| formula | space group | system | functional | remark | result |
|---|---|---|---|---|---|
| Fe6 Ga6 Y1 | Immm | - | GGA-PBEsol | - | lattice parameter a 4.953 angstrom; unit-cell parameter b 8.358 angstrom; lattice parameter c 8.524 angstrom |
| Fe11 Si5 | Pm-3m | tin atom occupying an iron lattice site (SnFe) (next to 8 Fe), 9.09% Sn substitution | r²SCAN | - | lattice parameter a 5.597 angstrom; average distance from the impurity site to the 8 nearest atoms 2.486 angstrom; ΔV_atom/V_atom 3.387 % |
| Cu3Au-type MnNi3 | - | vanadium atom occupying a manganese lattice site, substituted fraction x = 1/8 | r²SCAN | doubtful | lattice parameter a 3.546 angstrom; average distance from the impurity site to the 12 nearest atoms 2.483 angstrom; ΔV_atom/V_atom -0.165 % |
| Ag5 Au1 In2 | Pbam | copper atom occupying a silver lattice site (CuAg) (site 3 of 3), substituted fraction x = 1/20 | r²SCAN | - | lattice parameter a 5.923 angstrom; unit-cell parameter b 11.89 angstrom; lattice parameter c 4.130 angstrom; average distance from the impurity site to the 12 nearest atoms 2.906 angstrom; ΔV_atom/V_atom -0.986 % |
| ordered ZrW0.5Mo1.5 | R-3m | niobium atom occupying a tungsten lattice site (NbW), substituted fraction x = 1/4 | r²SCAN | - | lattice parameter a 5.366 angstrom; lattice parameter c 13.28 angstrom; average distance from the impurity site to the 6 nearest atoms 2.720 angstrom; ΔV_atom/V_atom 0.571 % |
| Ge3 Hf3 Zr2 | P63/mcm | - | r²SCAN | - | lattice parameter a 8.008 angstrom; lattice parameter c 5.563 angstrom |
| N2 O3 Ti2 Zr1 | C2/m | carbon atom occupying a nitrogen lattice site (CN) (next to 4 Ti), substituted fraction x = 1/12 | HSE | - | lattice parameter a 10.16 angstrom; unit-cell parameter b 3.920 angstrom; lattice parameter c 9.943 angstrom; average distance from the impurity site to the 4 nearest atoms 2.106 angstrom; ΔV_atom/V_atom 0.373 % |
| Cd3 S2 Te1 | P63mc | indium atom occupying a cadmium lattice site (InCd) (next to 1 S and 3 Te), substituted fraction x = 1/18 | r²SCAN | - | lattice parameter a 4.329 angstrom; lattice parameter c 21.25 angstrom; average distance from the impurity site to the 4 nearest atoms 2.711 angstrom; ΔV_atom/V_atom 1.064 % |
| B1 Ca3 O3 Sb1 | P63/mmc | aluminum atom occupying a boron lattice site (AlB), substituted fraction x = 1/6 | HSE | - | lattice parameter a 5.210 angstrom; lattice parameter c 12.77 angstrom; average distance from the impurity site to the 3 nearest atoms 1.672 angstrom; ΔV_atom/V_atom 2.561 % |
| orthorhombic AgCNS | Pnnm | lead atom occupying a silver lattice site (PbAg), substituted fraction x = 1/8 | r²SCAN | - | lattice parameter a 6.970 angstrom; unit-cell parameter b 11.76 angstrom; lattice parameter c 4.043 angstrom; mean nearest-neighbor distance dNN of the dopant site 2.394 angstrom; ΔV_atom/V_atom 2.164 % |
| Cu1 Pt3 Y2 | P63/mmc | tantalum atom occupying an yttrium lattice site (TaY), substituted fraction x = 1/12 | r²SCAN | - | lattice parameter a 5.475 angstrom; lattice parameter c 8.286 angstrom; average distance from the impurity site to the 16 nearest atoms 3.145 angstrom; ΔV_atom/V_atom -0.801 % |
| Ir1 Nb1 Ta2 | P42/mmc | - | r²SCAN | - | lattice parameter a 5.160 angstrom; lattice parameter c 5.109 angstrom |